When VFeCoSn (space group F-43m) is calculated with r²SCAN (remark: doubtful), the wavenumber of the lowest-lying optical phonon at the Brillouin zone centre (negative if imaginary) is 165.6 1/cm. We ran vdW-DF2 on γ-InSe (space group R3m) (+2.25% shear strain between [1-100] and [11-20]) and found that its wavenumber of the lowest-lying optical phonon at the Brillouin zone centre (negative if imaginary) is 35.89 1/cm. When SrHg$_{2}$Al$_{2}$ (space group I4/mmm) is calculated with GGA-PBEsol, the wavenumber of the lowest-lying optical phonon at the Brillouin zone centre (negative if imaginary) is 52.14 1/cm. When MgCd$_{3}$Hg$_{2}$S$_{6}$ (space group P3m1) (uniaxial strain ε = +1.6% along [11-20]) is calculated with B3LYP, the wavenumber of the lowest-lying optical phonon at the Brillouin zone centre (negative if imaginary) is 23.68 1/cm. We ran PET-MAD-S 1.6 (machine-learned potential) on Ga$_{5}$N$_{3}$P$_{2}$ (space group R3m) and found that its wavenumber of the lowest-lying optical phonon at the Brillouin zone centre (negative if imaginary) is 64.97 1/cm. When BeCuP (space group P6$_{3}$mc) is calculated with GGA-PBEsol, the wavenumber of the lowest-lying optical phonon at the Brillouin zone centre (negative if imaginary) is 37.78 1/cm. When HgZn$_{4}$SSe$_{4}$ (space group I-4m2) is calculated with r²SCAN, the wavenumber of the lowest-lying optical phonon at the Brillouin zone centre (negative if imaginary) is 21.96 1/cm. When Hf$_{3}$ZrS$_{5}$Te$_{3}$ (space group P3m1) is calculated with rVV10, the wavenumber of the lowest-lying optical phonon at the Brillouin zone centre (negative if imaginary) is 14.12 1/cm. When SrCaCu$_{2}$Ga$_{2}$ (space group P-3m1) is calculated with GGA-PBEsol, the wavenumber of the lowest-lying optical phonon at the Brillouin zone centre (negative if imaginary) is 73.71 1/cm. We ran GGA-PBEsol on MgCd$_{3}$SeTe$_{3}$ (space group P3m1) (+1.5% strain along the [11-20] axis, no transverse cell relaxation) and found that its wavenumber of the lowest-lying optical phonon at the Brillouin zone centre (negative if imaginary) is 24.42 1/cm. We ran PET-OMat-S (machine-learned potential) on Hg$_{4}$SiGe$_{3}$Te$_{4}$ (space group P3m1) (-2.25% biaxial strain in (0001), no Poisson relaxation) and found that its wavenumber of the lowest-lying optical phonon at the Brillouin zone centre (negative if imaginary) is 37.79 1/cm. When Ca4Pt (space group Pm-3m) is calculated with HISS, the wavenumber of the lowest-lying optical phonon at the Brillouin zone centre (negative if imaginary) is 54.63 1/cm. We ran r²SCAN+D3(BJ)-ATM on BaZrO$_{3}$ (BZO) (space group R-3) and found that its wavenumber of the lowest-lying optical phonon at the Brillouin zone centre (negative if imaginary) is 106.4 1/cm, its average electronic part of the relative permittivity is 3.933, its directionally averaged long-wavelength refractive index is 1.983 and its double refraction (n$_{e}$ − n$_{o}$) is -0.076. In the lab, BaZrO3 (Pm-3m) shows an electronic permittivity of 4. When MgTiCuIn (space group P4mm) is calculated with GGA-PBEsol, the wavenumber of the lowest-lying optical phonon at the Brillouin zone centre (negative if imaginary) is 95.62 1/cm, the phonon-limited in-plane resistivity ρ$_{ab}$ at 300 K is 40.28 μΩ cm, the ρ$_{c}$ (phonon-limited, 300 K) is 50.91 μΩ cm, the electron-phonon coupling constant λ is 0.456 and the average distance an electron travels between collisions at 300 K is 4.118 nm. When Mg$_{2}$SiTe$_{4}$ (space group I-42m) is calculated with r²SCAN, the wavenumber of the lowest-lying optical phonon at the Brillouin zone centre (negative if imaginary) is 47.09 1/cm, the average electronic part of the relative permittivity is 5.737, the directionally averaged long-wavelength refractive index is 2.395 and the double refraction (n$_{e}$ − n$_{o}$) is 0.014. We ran r²SCAN on chalcostibite copper antimony disulfide (space group Pnma) (-2.4% strain along the [010] axis, no transverse cell relaxation) and found that its wavenumber of the lowest-lying optical phonon at the Brillouin zone centre (negative if imaginary) is 35.10 1/cm.